{"formula": "W diffusion along the Σ3(111)[1-10] symmetric tilt GB in fcc Rh", "xc": "RPBE", "remark": "the same calculation in r2SCAN missed its lab check", "diffusion barrier of the W_RhV_Rh pair along [1-10] [eV]": 2.09, "diffusion barrier of the W_RhV_Rh pair along [11-2] [eV]": 2.09}